[HSE] substitutional Cl at the S site in a freestanding 2H-MoS2 monolayer under a tensile biaxial strain of 2% (remark: not checked against measurements): formation energy when neutral (from Cl2 gas and α-S) = 1.20 eV
[r²SCAN] V_O in a-In-Ga-Zn-O (In:Ga:Zn = 1:1:2), 162-atom supercell, sample 2 (remark: a learned potential made the glass; not checked against measurements): mean energy over all O sites, relative to the most stable form found (charge +2, each only locally relaxed) = 1.83 eV, standard deviation of the energy over all O sites (charge +2, each only locally relaxed) = 0.73 eV
[transition-state theory on optB88-vdW//r²SCAN+rVV10] OH-terminated amorphous SiO2 (4.1 OH nm⁻²), reaction O-H* + HfCp2Cl2 → O-Hf(C5H5)Cl2* + CpH (HfCp2Cl2 = dichlorobis(cyclopentadienyl)hafnium) at a full inhibitor layer of acetic acid (bound by AcOH + OH* → C2H3O2* + H2O; 3.4 per nm²), less one molecule per cell,, at a gas pressure of 10 Pa, in a 1.45 nm² simulation cell (remark: not checked against measurements; one patch of a glass that a learned potential made; the slab has a lower form; with estimated vibrations): log10 of the net rate per site in s⁻¹, ignoring competing reactions (150 °C) = -8.7, log10 of the net rate per site in s⁻¹, ignoring competing reactions (250 °C) = -7.5, log10 of the net rate per site in s⁻¹, ignoring competing reactions (350 °C) = -6.8
[HSEsol] bixbyite indium sesquioxide (space group Ia-3, #206), complex formed by fluorine at the oxygen position and interstitial fluorine, global-minimum configuration found for each charge state (remark: not checked against measurements): lowest principal value of the elastic dipole (positive if it expands the crystal) (charge 0) = 4.0 eV, middle principal value of the elastic dipole (positive if it expands the crystal) (charge 0) = 9.3 eV, highest principal value of the elastic dipole (positive if it expands the crystal) (charge 0) = 10.5 eV
[r²SCAN on r²SCAN+rVV10 geometries] clean TiN(100), C atom (in C3H9Si; bonded to 3 H and Si; one of 3 alike) of the adsorbed product of the step SiMe3(NMe2) → SiMe3* + NMe2*, adsorbate coverage of 0.86 per nm² (remark: the product may have lower forms): Bader charge of C (ground state) = -0.74 e, range of the initial-state C 1s shifts over the like atoms (highest less lowest) = 0.22 eV
[rev-vdW-DF2//r²SCAN+rVV10] Si0.5Ge0.5(100)-(2×1):H surface (one H per dimer atom), reaction Si-H* + Ti(OiPr)4 → Si-Ti(OiPr)3* + iPrOH (ligand exchange on a hydrogen-ended surface), 1.22 nm² surface cell (remark: not checked against measurements; one random arrangement of the alloy): adsorption energy before reaction (negative if bound) = -0.77 eV, reaction energy (from the separated reactants to the separated products) = 0.35 eV, reaction energy (from the separated reactants to the adsorbed products, before desorption) = 0.00 eV, desorption energy of the gaseous product = 0.35 eV
[r²SCAN+rVV10//rev-vdW-DF2] the reaction CF3CHO* → CF3CO* + H* on Rh(211) (remark: not checked against measurements; the slab's lower magnetic state isn't used): reaction energy (each species adsorbed separately) = -0.44 eV
[r²SCAN] V_O near the a-Al2O3/bixbyite-In2O3(001) interface, 0.1 Å into the amorphous Al2O3 from interface 1, total charge +2, reaction: H in the O vacancy + H on a nearby anion → the vacancy + H2 (remark: one path at one site in one model; an end point may not be fully relaxed; may include a change elsewhere in the stack; the path dips below its end; the reactants have a lower arrangement; not checked against measurements): reaction energy (final less initial state) = -0.17 eV
[r²SCAN+rVV10] (001) face of silicon (2×1 structure, rest of the surface covered with H), gain peak (mostly the Si-H stretch of SiH bonded to two Si) in the infrared difference spectrum (after less before, reacting groups only, field normal to the surface, 20 cm-1 line width) of the step Cl* + H* → HCl(g) (with both atoms from the first of two neighbouring top atoms that aren't dimerised (SiH-Cl and SiH-H); each site atom also has an outer H), cell area 2.4 nm² (remark: not checked against measurements; this method's intensities are noisy on Si and Ge, and weak ones by twofold or more; the product may have lower forms): infrared intensity gained (per cell, as that of one line of the same height) = 10 km/mol
[r²SCAN+rVV10] Cl2 adsorbed at the bare (-111) face of monoclinic HfO2, undissociated, 0.76 molecules/nm² (remark: not checked against measurements; at best metastable, as a reacted form is lower in r2SCAN+rVV10): adsorption energy (negative if bound) = -0.76 eV
[r²SCAN] Pd at the Σ9 (114)[1-10] symmetric tilt grain boundary in bcc Mo, most stable site, one solute atom per 0.84 nm²: shortest Pd-Mo distance from the solute = 2.55 Å, Bader charge of the Pd solute = -1.12 e, Voronoi volume of the Pd solute = 15.1 Å³
[LAK on r²SCAN geometries] low-density a-InGaZnO4 model with ρ = 5.24 g·cm⁻³, O atom (bonded to 2 In, 1 Ga and 1 Zn; 3.39 Å from the defect) at interstitial H (charge -1; as a hydroxyl; nearest metals Zn at 2.7 Å, In at 2.7 Å, Ga at 3.0 Å, Ga at 3.1 Å and In at 3.2 Å) (remark: such values missed their lab check; a learned potential made the glass; metals trap two of the electrons, and in HSE06 such forms are almost never as stable as charge +1; includes a lasting rearrangement of the glass): quadrupole coupling C_Q of ¹⁷O = -1.95 MHz
[PBEsol on HSE06 geometries] alpha-aluminium oxide, complex formed by silicon at the aluminum position and interstitial hydrogen, charge +1, spin 1/2, about C1 symmetry, nucleus: O with 1 Si at 1.84 Å, 3 Al at 1.91 to 2.01 Å and 1 H at 2.06 Å, 2.06 Å from the atom with the most spin (remark: this charge is never the stable one; the sign means little, as η is near 1): quadrupole coupling eQVzz/h of ¹⁷O = 2.78 MHz
[r²SCAN+rVV10] cluster of 5 Pd atoms on a 1L h-BN sheet, most stable flat-lying geometry (remark: the flat form may be barely stable, or a saddle): shortest Pd-Pd distance within the cluster = 2.60 Å, shortest distance to a surface B atom = 2.21 Å, net Bader charge on the cluster = 0.07 e, net Hirshfeld spin moment on the cluster = 1.7 μB, adhesion energy against the free cluster frozen in this shape (positive if bound) = 1.77 eV
[HSE] wurtzite AlN (space group P63mc), interstitial N, charge +1, spin 1, about Cs symmetry, nucleus: N with 4 Al at 1.84 to 1.91 Å, 2.78 Å from the atom with the most spin, mean of 6 alike: principal ¹⁴N hyperfine value (smallest in size) = 1.81 MHz, principal ¹⁴N hyperfine value (middle in size) = 1.85 MHz, principal ¹⁴N hyperfine value (largest in size) = 4.46 MHz, core-polarization part of the isotropic ¹⁴N hyperfine coupling = -0.71 MHz
[RPBE ΔSCF on r²SCAN+rVV10 geometries] gaseous benzenethiol (PhSH), C atom (bonded to H and 2 C; C-C 1.39 to 1.40 Å; one of 2 alike), free molecule: core-level C 1s binding energy (from the vacuum level, calibrated to one measured line) = 290.14 eV, core-level C 1s binding-energy shift (relative to C bonded to 4 H in gaseous CH4) = -0.70 eV
[r²SCAN] polar orthorhombic (Pca21) ZrO2 with Y on 6.25% of the cation sites and compensating vacancies on 1.56% of the O sites, (001) film at -3% biaxial strain, one quasi-random Zr30Y2O63 cell (remark: not checked against measurements): mean static permittivity (at fixed strain) = 24.0, static permittivity normal to the film (at fixed strain) = 28.6, mean optical permittivity = 4.97, static permittivity along the long axis a (at fixed strain) = 19.8, static permittivity along b (at fixed strain) = 23.7, static permittivity along the polar axis c (at fixed strain) = 28.6
[r²SCAN ΔSCF] amorphous In-Ga-Zn oxide (In:Ga:Zn = 2:1:1), O atom (neighbours Ga at 1.87 Å (which has 4 O), Ga at 1.99 Å (4 O), Zn at 2.06 Å (4 O), Zn at 2.12 Å (4 O); 2.55 Å from the defect) at an O vacancy holding one H (charge +1; as H on metal; the missing O was bonded to 2 In, 1 Ga and 1 Zn; nearest metals In at 2.1 Å, Zn at 2.2 Å, In at 2.2 Å, Ga at 2.5 Å and Zn at 3.0 Å) (remark: not checked against measurements; a learned potential made the glass; without the cell's charged background, about 0.2 eV higher per unit of positive charge): core-level O 1s binding-energy shift (relative to its element's mean in the defect-free film) = 0.87 eV
[transition-state theory on ωB97M-V//r²SCAN+rVV10] amorphous TiO2 with 4.1 OH per nm², tetrakis(tert-butoxo)hafnium adsorbed, 1.46 nm² cell, gas at 10 Pa (remark: not checked against measurements; crowded by its periodic images; one patch of a glass that a learned potential made): log10 of the equilibrium fractional coverage by the intact molecule, ignoring reactions (250 °C) = 0.0
[r²SCAN] In-Ga-Zn oxide (amorphous, 1:1:4 metal atomic ratio), O atom (bonded to 1 In and 3 Zn; 2.65 Å from the defect) at interstitial H (charge -1; as a hydroxyl; nearest metals Ga at 2.5 Å, Zn at 2.6 Å, Zn at 2.6 Å, In at 2.6 Å and Zn at 2.7 Å) (remark: such values missed their lab check; a learned potential made the glass; it may ionize in a larger cell; metals trap two of the electrons, and in HSE06 such forms are almost never as stable as charge +1): quadrupole coupling C_Q of ¹⁷O = 1.96 MHz, field-gradient asymmetry η = 0.02
[optB88-vdW//rev-vdW-DF2] ZrSi2 (space group Cmcm), (130) surface, outer planes as cut: Si/Si/ZrSi/Si at depths of 0.0/1.5/1.7/2.7 Å, axes: 3.7 × 14.8 × 3.7 Å (remark: not checked against measurements; the surface reconstructs far from this termination): surface energy (at mid-range chemical potentials) = 1.67 J/m²
[LAK on r²SCAN geometries] In-Ga-Zn oxide (amorphous, 1:3:2 metal atomic ratio), Ga atom (bonded to 4 O and 1 H; to 4 O without the defect; 1.96 Å from the defect) at an O vacancy holding one H (charge -1; as H on metal; the missing O was bonded to 2 Ga and 1 Zn; nearest metals Zn at 1.9 Å, Ga at 2.0 Å, Ga at 2.7 Å, Ga at 3.2 Å and In at 3.4 Å) (remark: such values missed their lab check; a learned potential made the glass; metals trap two of the electrons, and in HSE06 such forms are almost never as stable as charge +1): quadrupole coupling C_Q of ⁷¹Ga = -18.8 MHz
[HSE06-D3(BJ)//r²SCAN+rVV10] a-Si2N2O with NH2, OH and NH surface densities of 1.7, 3.4 and 3.4 nm⁻², reaction N-H* + Ru(tmm)(CO)3 → N-Ru(CO)3(tmm·H)* (Ru(tmm)(CO)3 = tricarbonyl(trimethylenemethane)ruthenium), 1.18 nm² supercell (remark: not checked against measurements; its edge-sharing tetrahedra may be unusually reactive; one patch of a glass that a learned potential made; the slab has a lower form): reaction energy (from the separated reactants to the adsorbed products) = 0.19 eV
[ωB97M-V//ωB97X-D3(BJ)] P + NH2 dissociation channel of the isolated P(NH2) molecule (remark: not checked against measurements; a ground state's spin is unsure): bond dissociation energy at 0 K = 3.22 eV
[PBE0-D3(BJ)//ωB97X-D3(BJ)] the gas-phase dissociative electron attachment e⁻ + GaCl2(Me-amd) → GaCl2 + Me-amd⁻, Me-amd: N,N'-dimethylacetamidinato (remark: not checked against measurements): thermochemical threshold energy at 0 K = 2.43 eV
[ωB97X-D3(BJ)] gaseous CuCl(vtms), name: chloro(vinyltrimethylsilane)copper: Hirshfeld charge on the Cu atom = 0.36 e, Hirshfeld charge on the Cl atom = -0.45 e, Hirshfeld charge on the vinyltrimethylsilane ligand = 0.08 e
[ωB97M-V//ωB97X-D3(BJ)] dissociation of gaseous SnHI3⁺ into SnHI2 and I⁺ (remark: not checked against measurements): dissociation energy at 0 K = 3.56 eV
[GGA-PBEsol] interstitial O in a stack of orthorhombic Hf0.5Zr0.5O2 between TiN(111) electrodes with 5.6 more O per nm², 1.2 Å from the terminating plane of the electrode at interface 1, density per area 6.3×10¹³ cm⁻² (remark: one site in one model; the defect moves or rebonds away from this site; the oxide holds a little charge at the Fermi level; only its sign was checked against measurements): shift of the electron barrier (positive if the effective work function rises) = 0.01 eV
[RPBE on r²SCAN geometries] tantalum(IV) carbide (space group Fm-3m, #225), silver at the tantalum position (remark: not checked against measurements): solution energy (against bulk Ag and bulk Ta) = 5.57 eV
[r²SCAN] amorphous In-Ga-Zn oxide (In:Ga:Zn = 4:2:3), In atom (bonded to 4 O; to 5 O without the defect; 3.84 Å from the defect) at an O vacancy holding one H (charge +1; as H on metal; the missing O was bonded to 1 In, 1 Ga and 2 Zn; nearest metals Ga at 1.7 Å, Zn at 2.1 Å, In at 2.5 Å, Zn at 2.8 Å and Zn at 3.5 Å) (remark: not checked against measurements; a learned potential made the glass; without the cell's charged background, about 0.2 eV higher per unit of positive charge; with the core hole its sign may differ): initial-state In 1s binding-energy shift (relative to its element's mean in the defect-free film) = 0.16 eV, initial-state In 1s binding-energy shift (relative to the same atom without the defect) = 0.05 eV
[LAK on r²SCAN geometries] amorphous oxide of In and Ga in the atomic ratio 3:1, In atom (bonded to 5 O; 3.77 Å from the defect) at an O vacancy holding one H (charge -1; as H on metal; the missing O was bonded to 3 In and 1 Ga; nearest metals Ga at 1.6 Å, In at 2.3 Å, In at 2.6 Å, In at 3.0 Å and In at 3.6 Å) (remark: such values missed their lab check, which had only other elements; a learned potential made the glass; it may ionize in a larger cell; metals trap two of the electrons, and in HSE06 such forms are almost never as stable as charge +1): quadrupole coupling C_Q of ¹¹⁵In = 239 MHz
[r²SCAN+rVV10] GeH4/W(110), clean surface, coverage 0.88 per nm², reacted: split into GeH (on W) and 3 × H (on W), 3 Ge-H bonds opened: shortest bond from adsorbate Ge to surface W = 2.50 Å, shortest bond from adsorbate H to surface W = 1.92 Å